Within r2SCAN meta-GGA, tetragonal Ti2GeO6 [P42/mnm] is found to have an energy of formation of -2.79 eV/atom.